Within PET-OMat-S (machine-learned potential), Cu$_2$Hf$_3$Si$_4$ (space group C2/m) is found to have a volume of 16 Å³ per atom.
Within DFT (PBEsol), FePd$_6$Pt$_2$ (space group C2/m) is found to have a density of states within about 0.2 eV of the Fermi level of 1.097 states/eV per atom, a spin polarisation near the Fermi level of -8.21 % and a largest spin moment on one atom of 3.338 μB.
Cd$_4$Mg$_3$S$_2$Te$_6$Zn (space group Cm) (+4.5% shear strain between [010] and [100]) was studied in DFT (PBEsol), where its mean electron effective mass equals 0.12 electron masses.
B$_2$Cu$_2$SSe$_3$ (space group Pc) was studied in MACE-MPA-0+D3(BJ) (machine-learned potential), where its transverse speed of sound in a polycrystal equals 2.641 km/s and its elastic Debye temperature equals 348.9 K.
SiO2 (space group P6222) was studied in DFT (PBEsol) (remark: doubtful), where its hole mass (harmonic mean over directions) equals 2.764 m_e.
Nb$_6$V (space group R-3) (-0.75% biaxial strain in the (0001) plane) was studied in DFT (PBEsol), where its density of states within about 0.2 eV of the Fermi level equals 1.472 states/eV per atom, its energy relative to the unstrained cell equals 1.139 meV/atom and its mean in-plane stress, positive in tension equals -1.252 GPa.
Within PET-OMat-S (machine-learned potential), FeGa$_5$Y (space group P4/mmm) is found to have a volume of 18 Å³ per atom.
CuPt$_3$Sn$_6$ (space group R-3m) was studied in SCAN+rVV10, where its density of states within about 0.2 eV of the Fermi level equals 0.308 states/eV per atom.
Within DFT (PBEsol), CrN$_4$NbZr$_2$ (space group I-4m2) (spins alternating (110) planes) is found to have a volume of 11 Å³ per atom.
AgPdRhZr (space group Pmmm) was studied in DFT (PBEsol) (remark: without LO-TO splitting), where its highest zone-center phonon frequency equals 214 cm⁻¹.
Within MS1, VFeCoGa (space group F-43m) (+1.6% uniaxial strain along [001], other dimensions held) is found to have a net magnetic moment of 0.2 μB per atom.
Ge$_3$SSn$_2$Te$_4$ (space group C2/m) was studied in SevenNet-l3i5 (machine-learned potential), where its formation energy equals -0.2 eV per atom.
AgAu$_2$CaIn$_3$Y$_2$ (space group Imm2) was studied in HSE06 hybrid DFT, where its calculated band gap equals 0.0 eV.
Au$_3$BaSr (space group Amm2) (at 2 GPa) was studied in SCAN, where its density of states within about 0.2 eV of the Fermi level equals 0.406 states/eV per atom.
RaSr2PdO5 (space group Immm) (+1.6% uniaxial strain along [010]) was studied in PET-MAD-S 1.6 (machine-learned potential), where its energy relative to the unstrained cell equals 1.951 meV/atom and its uniaxial stress, positive in tension equals 2.489 GPa.
AlGa$_4$InN$_6$ (space group P3) (-1.5% uniaxial strain along [0001]) was studied in MVS, where its median energy of the optical transitions equals 8.396 eV.